With PBEsol, we obtain for a Pd_Ge^× center (next to 4 Ni, 4 Pd and 1 Rh) in RhPdNi2Ge2 (space group P4mm) (24-atom supercell, referenced to the pure elements) a formation enthalpy of 3.09 eV.